Calculated properties

Formula & Symmetry & System & Functional & Atomic volume [Å³/atom] \\
\hline
Nb2MoAl & Ama2 & - & DFT-r2SCAN & 16.6 \\
Li2BaTiO4 & I-42m, No. 121 & under uniaxial strain of +0.75% in the [001] direction & DFT (LDA) & 12.6 \\
CoSb2-type iridium pernitride & - & +2.4% biaxial strain parallel to (010) & DFT-PBEsol & 9.4 \\
Zn2SnPbSb4 & I-4, No. 82 & - & DFT-r2SCAN & 32.3 \\
Fe8Ga2AlZn & P-1, No. 2 & - & r²SCAN+rVV10 & 12.1 \\
Si3Ge7 & R3m, No. 160 & +1% biaxial strain parallel to (0001) & DFT-HSE06 & 22.4 \\
LiBa4CuC2O10 & I-42m & +1.5% uniaxial strain along [100] & DFT-PBEsol & 13.8 \\
YCuAl2 & Cmcm, No. 63 & - & DFT-r2SCAN & 18.1 \\
ScAlN2 & I41/amd, No. 141 & 12 GPa & DFT-PBEsol & 9.4 \\
Sr2PbS4 & P21/m & - & r²SCAN+rVV10 & 27.3 \\
Y4FeRuNi2 & I4/mmm & -1.5% biaxial strain in the (110) plane & PET-OMat-S (machine-learned potential) & 18.8 \\
Ga5Al2P3Sb4 & R3m, No. 160 & - & r²SCAN+SOC & 25.1 \\
GaB4P4Sb & I-4, No. 82 & - & DFT (LDA) & 13.8 \\
MgRuCuSn & F-43m, No. 216 & - & HSE03 & 15.7 \\
XeCl2 (xenon dichloride) & I4/mmm, No. 139 & - & rVV10 & 39.6 \\
SiSn & P63mc, No. 186 & -0.5% biaxial strain parallel to (0001) & MACE-MPA-0 (machine-learned potential) & 27.2 \\